Computed values

a film of CoSi$_2$ on 6H-SiC (0001) was studied in r2SCAN with HSE06 band edges (remark: this method failed its lab check), where its electron injection barrier equals 1.18 eV and its hole injection barrier equals 1.72 eV. Experiment gives CoSi2 on SiC (6H) a Schottky barrier for electrons of 1.05 eV (n-type, annealed at 500-900 C, C-V) and a Schottky barrier for holes of 1.9 eV (p-type, annealed at 700 C).

Within r2SCAN+rVV10, the Bi$_2$Te$_2$S/PtSeS vdW heterojunction is found to have an interlayer adhesion energy of 14.83 meV/Å², a separation between the two sheets of 3.453 Å and an interface dipole potential step of -0.198 eV.

Within r2SCAN+rVV10, Cr (110) on a ScB$_2$ (10$\bar{1}$1) substrate is found to have an ideal work of separation of 3.88 J/m^2, a min(W$_{sep}$, 2γ_metal) of 3.88 J/m^2, a wetting angle θ of 76 degrees and a separation between the metal and substrate slabs of 1.84 Å.

Within r2SCAN, crystalline Ir$_3$Zr on an a-HfO$_2$ substrate, interfacial oxygen 2 nm⁻² (remark: a learned potential made the glass; this method failed its lab check) is found to have a metal gate effective work function of 4.516 eV.

Within r2SCAN+rVV10 with HSE06 band edges, monolayer WS2 on Al(111) (remark: this method failed a lab check: a barrier's change between two contacts, against spectra) is found to have an electron injection barrier of 0.527 eV and a hole injection barrier of 1.539 eV.

a Pm$\bar{3}$m CoGa (110)/Cm AlGa$_3$N$_4$ (010) [wurtzite (11-20)] junction was studied in r2SCAN+rVV10 (remark: this method failed a lab check: work of separation), where its ideal work of separation equals 1.61 J/m^2.

Pnnm OsSb2(010) on F-43m InP(110) was studied in r2SCAN+rVV10, where its ideal work of separation equals 1.36 J/m^2, its minimum atom–atom distance between film and substrate equals 2.46 Å and its interfacial dipole energy equals 0.00 eV.

Within r2SCAN+rVV10 with HSE06 band edges, Cmc2$_1$ Bi$_2$SiO$_5$ (100) on a F$\bar{4}$3m AlAs (110) substrate is found to have a valence band lineup (film measured from the substrate) of -2.31 eV.

a C2/m NbAs$_2$ (001)/P$\bar{4}$3n Ag$_3$PO$_4$ (110) Schottky contact was studied in r2SCAN+rVV10 with HSE06 band edges (remark: this method failed a lab check: a barrier's change between two metals on one substrate), where its electron injection barrier equals 0.23 eV and its hole injection barrier equals 1.53 eV.

TiSi(101)/Si(001) interface with interstitial Cl (1.69×10¹⁴ cm⁻²) was studied in r2SCAN (remark: another sort of site lies lower; a lone dopant may differ; an idealized interface; this method failed its lab check), where its E(solute at interface) − E(solute in bulk TiSi) equals -2.34 eV and its solute partitioning energy from silicon into TiSi equals 0.99 eV.

Within r2SCAN+rVV10, C2/c Y2GeO5(20-1) on P-3m1 HfSe2(0001) is found to have an ideal work of separation of 0.55 J/m^2, a minimum atom–atom distance between film and substrate of 1.97 Å and an interfacial dipole energy of -1.08 eV.

the InP–In$_{0.5}$Al$_{0.375}$Ga$_{0.125}$As heterointerface, pseudomorphic on InP(001) was studied in HSE06+SOC, where its conduction band lineup (second layer measured from the first layer) equals 0.054 eV, its valence band lineup (first layer measured from the second layer) equals -0.244 eV, its calculated band gap of the first layer equals 1.384 eV and its calculated band gap of the second layer equals 1.194 eV.

Within r2SCAN+rVV10, F$\bar{4}$3m CdSe (110) on a F$\bar{4}$3m InP (110) substrate is found to have a valence band lineup (film measured from the substrate) of -0.41 eV.

an I$\bar{4}$2d MgSiAs$_2$ (001)/C2/m Ga$_2$O$_3$ (100) junction was studied in r2SCAN+rVV10, where its ideal work of separation equals 0.75 J/m^2, its minimum atom–atom distance between film and substrate equals 2.03 Å and its interfacial dipole energy equals 0.46 eV.

a Fm$\bar{3}$m Ni (100)/Pca2$_1$ ZrO$_2$ (100) Schottky contact was studied in r2SCAN+rVV10 with HSE06 band edges (remark: this method failed a lab check: a barrier's change between two metals on one substrate), where its electron injection barrier equals 1.36 eV and its hole injection barrier equals 4.14 eV. When Ni on ZrO2 is measured, the Schottky barrier for electrons is 3.2 eV (ALD film on (100) Si, internal photoemission). When Ni on ZrO2 (cubic) is measured, the Schottky barrier for holes is 3.76 eV (single crystal, (001) face, yttria-stabilised, about 0.5 monolayer Al at interface, XPS).

Within r2SCAN with HSE06 band edges, a film of WP$_2$ on c-BN (110) (remark: this method failed its lab check) is found to have an electron injection barrier of 3.16 eV and a hole injection barrier of 2.62 eV.